Ca₅Cd₂ [C2/c]
functional: DFT-PBEsol
mean Cd-site bond distance (CN = 8): 3.285 Å